The reaction [C4H10O2Si]H* + Hf(NMe2)4 → [C4H10O2Si]Hf(NMe2)3* + HNMe2 (Hf(NMe2)4 = tetrakis(dimethylamido)hafnium) at a full inhibitor layer of butyltrihydroxysilane (bound by Si(nBu)(OH)3 + H* → SiC4H11O2* + H2O; 2.8 per nm²), less one molecule per cell, on amorphous SiO₂ surface bearing 4.1 OH groups per nm² (1.45 nm² supercell) was studied in r2SCAN+rVV10 (remark: not checked against measurements; one patch of a glass that a learned potential made; the slab has a lower form), where its final-state energy with products adsorbed, relative to reactants at infinite separation equals -2.56 eV and its E(separated products) − E(separated reactants) equals -1.40 eV.
Tetrakis(dimethylamido)molybdenum adsorbed on hydroxylated monoclinic ZrO₂ (1̄11) surface with a bridging OH density of 4.5 nm⁻² (1.33 nm² supercell) was studied in r2SCAN+rVV10 (remark: not checked against measurements; includes a rearrangement of the surface), where its ΔE_ads for the molecularly adsorbed state (negative = stable) equals -1.78 eV.
Within r2SCAN on HSE06 geometries, In on Si's site next to a vacancy of Si in diamond cubic Si [Fd-3m] (charge -2, spin 1/2, about C2h symmetry, nucleus: Si with 3 Si at 2.34 to 2.38 Å and 1 In at 2.81 Å, 3.76 Å from the atom with the most spin, mean of 2 alike) is found to have a N↑ − N↓ in the atom's Voronoi cell of -0.007 electrons.
Within r2SCAN+rVV10, the reaction [C2H3O2]* + Hf(MeCp)2Me(OMe) → Me* + [C2H3O2]Hf(MeCp)2(OMe)* (Hf(MeCp)2Me(OMe) = methoxo(methyl)bis(methylcyclopentadienyl)hafnium) at a full inhibitor layer of acetic acid (bound by AcOH → C2H3O2* + ½ H2; 7.6 per nm²), less one molecule per cell, on pristine Ru(0001) (1.57 nm² supercell) (remark: an unconfirmed saddle) is found to have a d(Hf–O) of the reacting pair at the TS of 2.22 Å, a d(Hf–C) of the reacting pair at the TS of 2.71 Å and a d(C–Ru) of the reacting pair at the TS of 3.07 Å.
the complexation reaction [Si(OH)₄] + C₂H₄O₃ ⇌ [Si(C₂H₂O₃)(OH)₂(H₂O)] + H₂O in aqueous medium (ligand, in any protonation state: glycolate) was studied in ωB97M-V/SMD//B3LYP-D4 with no outer waters (remark: not checked against measurements, and ωB97M-V/SMD's mean absolute error on binding constants is 8.1 log units), where its decimal logarithm of the equilibrium constant K at 25 °C equals -4.2 and its ΔG° of reaction at 25 °C equals 24.2 kJ/mol.
Within PBEsol ΔSCF on HSE06 geometries, a Si atom (bonded to 1 H at 1.58 Å, 1 O at 1.63 Å and 2 Si at 2.34 to 2.37 Å; bonded to the added H; 2.4 Å into the Si from the interface) at interstitial H (charge +1; 1.9 Å into the Si from the interface) in a stack of model structure 2 for the SiO₂-on-Si(001) system (remark: atoms' shifts narrowly missed their lab check; one small model of the interface; the frozen core made Si's shifts 12% too large in test molecules) is found to have a Si 2p core-level shift relative to the mean binding energy inside defect-free Si of 1.68 eV, a ΔE_init(Si 2p) relative to the mean binding energy inside the defect-free Si of 1.49 eV and a Si 2p XPS shift, screening part (ref. average peak position inside defect-free silicon) of 0.19 eV.
ClF₃ on clean NiSi(010) (Pnma setting, b the shortest axis) (coverage 0.89 per nm², reacted: split into Cl (on Si) and 3 × F (on Si), 3 Cl-F bonds opened) was studied in r2SCAN+rVV10 (remark: the thin slab distorts; the surface is metastable, as it has a lower form), where its q_Bader(adsorbate), summed over its original atoms equals -3.37 e and its adsorption-induced work function change equals 0.66 eV.
Within HSE, t-phase (P42/nmc) Hf₀.₅Zr₀.₅O₂ with Gd and Sc dopants on 3.12% and 3.12% of the cation sites and compensating vacancies on 1.56% of the O sublattice (fully relaxed, single Hf₁₅Zr₁₅GdScO₆₃ SQS) (remark: not checked against measurements; the tetragonal cell is distorted, and is tetragonal only on average) is found to have a shortest axis of the pseudocubic unit cell of 5.087 Å, a pseudocubic lattice parameter bpc, with apc ≤ bpc ≤ cpc of 5.111 Å and a length of the longest pseudocubic cell edge of 5.213 Å.
H atom transfer from adsorbed C₂H₅ to the Si-terminated CoSi₂(111) surface, leaving CH₃CH* was studied in rev-vdW-DF2 (remark: this method missed its lab check), where its activation barrier relative to the adsorbed reactant equals 0.66 eV.
An O atom (bonded to 2 Ga and 1 Zn at 1.85 to 1.91 Å) in amorphous Ga-Zn oxide (Ga:Zn = 5:1) (defect-free, quenched sample 2) was studied in r2SCAN with semicore states (remark: such values missed their lab check; a learned potential made the glass), where its C_Q (e²qQ/h) of ¹⁷O equals 5.54 MHz.
Within HSE, zinc on the gallium site in InGaZnO₄ [P2/m] (Ga and Zn ordered in rows, charge 0, spin 1/2, about Cs symmetry, nucleus: Zn with 4 O at 1.94 to 1.98 Å, part of the defect, 2.52 Å from the atom with the most spin) is found to have a ⁶⁷Zn electric quadrupole coupling e²qQ/h of 6.60 MHz, an asymmetry of the EFG tensor of 0.26, a N↑ − N↓ in the atom's Voronoi cell of 0.009 electrons, a s-projected spin magnetization within the atom's PAW sphere of -0.005 electrons, a site-projected net spin of p character (PAW sphere) of -0.006 electrons and a Nd↑ − Nd↓ in the atom's PAW sphere of 0.021 electrons.
a free-standing (0001) film of 6 cation layers cut from wurtzite (P63mc) GaN (2×2 cell, with 3 × (NH2⁻ added on the positive face and H⁺ added on the negative face) per 35 Å² cell) was studied in r2SCAN+rVV10 (remark: not checked against measurements), where its mean nearest-neighbor cation–anion distance in cation layer 1 from the polarization's positive face equals 1.962 Å, its mean nearest-neighbor cation–anion distance in cation layer 2 from the polarization's positive face equals 1.950 Å, its mean nearest-neighbor cation–anion distance in cation layer 3 from the polarization's positive face equals 1.948 Å, its mean nearest-neighbor cation–anion distance in cation layer 4 from the polarization's positive face equals 1.948 Å, its mean nearest-neighbor cation–anion distance in cation layer 5 from the polarization's positive face equals 1.949 Å and its mean nearest-neighbor cation–anion distance in cation layer 6 from the polarization's positive face equals 1.937 Å.